Calculations on CsCl-type ruthenium aluminide ((110) plane strained biaxially by +1.5%, remaining dimensions unchanged) with PET-MAD-S 1.6 (machine-learned potential) (remark: without LO-TO splitting) yield a highest zone-center phonon frequency of 310 cm⁻¹. With GGA-PBEsol, we obtain for Ir2Si (I4/mmm) (on the lattice of Pt2Si) (remark: without LO-TO splitting) a highest zone-center phonon frequency of 358 cm⁻¹. Calculations on Si2SeS2 (Cc) with HSE06 hybrid DFT yield a calculated band gap of 2.78 eV. With r2SCAN meta-GGA, we obtain for ordered Cs0.25Rb0.75O (C2) a static dielectric constant of 6.8. With GGA-PBEsol, we obtain for double perovskite WCdBa2O6 (Fm-3m) a calculated band gap of 3.05 eV. Calculations on Si5C (I-4m2) with GFN1-xTB (tight binding) yield a volume of 17.9 Å³ per atom. Calculations on LaSrPSe (R3m) ((0001)-plane biaxial strain: +0.8%) with TASK yield a calculated smallest direct gap of 2.305 eV. Calculations on BaHSBr (P63mc) (fixed BaHSI cell) with r2SCAN meta-GGA yield a static dielectric constant of 8.3. With r2SCAN meta-GGA, we obtain for BaAuGaGe2 (I-4m2) a volume of 22.8 Å³ per atom. With DFT-LDA, we obtain for AlCdSbS (R3m) a formation energy of -0.47 eV per atom. Calculations on CdNaAgSiS4 (I-4) with r2SCAN meta-GGA yield a hole mass (harmonic mean over directions) of 1.264 m_e. With r2SCAN meta-GGA, we obtain for Sb2AlP2As (P-3m1) (remark: without LO-TO splitting) a highest zone-center phonon frequency of 251 cm⁻¹. With MACE-MPA-0 (machine-learned potential), we obtain for In4TaHf (P4/mmm) ((001)-plane biaxial strain: +2%) an energy relative to the unstrained cell of 7.973 meV/atom and a mean in-plane stress, positive in tension of 2.713 GPa. Calculations on magnesium gallium selenide (R-3m) with r2SCAN+D3(BJ) yield a volume of 23.9 Å³ per atom. With PET-OMat-S (machine-learned potential), we obtain for cuprous oxide (Pn-3m) (uniaxially strained by +1.5% along [110]) an energy relative to the unstrained cell of -0.451 meV/atom and a uniaxial stress, positive in tension of -0.204 GPa. Calculations on InAu2ZnAl (P3m1) with HSE06 hybrid DFT (remark: without LO-TO splitting) yield a highest zone-center phonon frequency of 262 cm⁻¹. Calculations on IrMo7 (I4/mmm) with DFT-LDA yield a density of states within about 0.2 eV of the Fermi level of 1.018 states/eV per atom. With HSE06 hybrid DFT, we obtain for CSi9 (I-4) a calculated band gap of 1.34 eV. Calculations on CsCu2BiCl6 (R-3) (-3% uniaxial strain along [0001], other dimensions held) with HSE06 hybrid DFT yield a calculated smallest direct gap of 3.580 eV. With GGA-PBEsol, we obtain for ZrSiC2 (P63mc) (remark: doubtful) a static dielectric constant of 23.2. With GGA-PBEsol, we obtain for Ni2TiLa (Amm2) a longitudinal speed of sound in a polycrystal of 3.777 km/s, a transverse speed of sound in a polycrystal of 1.644 km/s and an elastic Debye temperature of 213.0 K. With AM05+U, we obtain for In2Zn2CdO6 (R3m) ((11-20)-plane biaxial strain: +3%) a calculated smallest direct gap of 0.537 eV. With GGA-PBEsol, we obtain for GaZn3Ca (I4mm) a bulk modulus of 65 GPa. With GFN1-xTB (tight binding), we obtain for ordered Al0.25Ga0.75P (P3m1) (under +3.6% shear between [0001] and [1-100]) (remark: without LO-TO splitting) a highest zone-center phonon frequency of 382 cm⁻¹.